With r2SCAN meta-GGA, we obtain for the (311) surface of Hf2MnIr in Fm-3m (no spin) a vacuum work function of 3.7 eV.
With r2SCAN meta-GGA, we obtain for Nb2B (100) in I4/mcm, #140 a vacuum work function of 4.2 eV.
With r2SCAN meta-GGA, we obtain for SnScO2 (0001) in R-3m, #166 a vacuum work function of 3.0 eV.
Calculations on the (210) surface of HfSiAs in Pnma with r2SCAN meta-GGA yield a vacuum work function of 4.3 eV.